Simulation summary

HSE06@PBE run on zincblende cadmium selenide(110) surface (space group F4̄3m, No. 216), 12.9 Å film finished: ionization potential = 6.22 eV [observed: CdSe (wurtzite, P63mc): ionisation energy = 6.62 eV ((110) face, photothreshold)]
PBEsol run on half-Heusler NiMnSb(110) surface, 6.2 Å film finished: surface energy = 1.44 J/m²